Calculated properties

| Crystal | Symmetry | Case | Functional | Result |
|---|---|---|---|---|
| Cd4ZnSTeSe3 | C2 | +2.4% uniaxial strain along [010] | r2SCAN | longest center-to-vertex distance in the Cd coordination polyhedron 2.800 Å; avg. transverse strain ε$_T$ -0.976 % |
| CdHg$_3$MgSe$_5$ | Imm2 | at p = 1.5 GPa | r2SCAN | longest center-to-vertex distance in the Cd coordination polyhedron 2.634 Å; dilatation ΔV/V -2.760 % |
| MgCdSe$_2$ | Amm2 | biaxial ε$_∥$ = +0.5%, (100) plane | HSE06 | longest center-to-vertex distance in the Cd coordination polyhedron 2.786 Å; lattice strain perpendicular to the (100) planes -0.323 % |
| La$_4$Co$_2$ZnCd$_2$ | Pm | biaxial ε$_∥$ = +3%, (001) plane | r2SCAN | longest center-to-vertex distance in the Cd coordination polyhedron 3.556 Å; lattice strain perpendicular to the (001) planes -3.160 % |
| AgCd$_2$AlSe$_4$ | Cm | -3% uniaxial strain parallel to [100] | HSE06 | longest center-to-vertex distance in the Cd coordination polyhedron 2.755 Å; avg. transverse strain ε$_T$ 1.002 % |
| C$_2$H$_6$Cd | P2$_1$/c | at p = 1 GPa | HSE06+D3 | longest center-to-vertex distance in the Cd coordination polyhedron 2.131 Å; dilatation ΔV/V -9.525 % |
| Cu4ZnCdAl2Te8 | Amm2 | +0.5% biaxial strain in the (001) plane | r2SCAN | longest center-to-vertex distance in the Cd coordination polyhedron 2.798 Å; lattice strain perpendicular to the (001) planes -0.687 % |
| Cd$_4$MgHgSe$_4$Te$_2$ | Pmm2 | at p = 6 GPa | HSE06 | longest center-to-vertex distance in the Cd coordination polyhedron 2.722 Å; dilatation ΔV/V -9.847 % |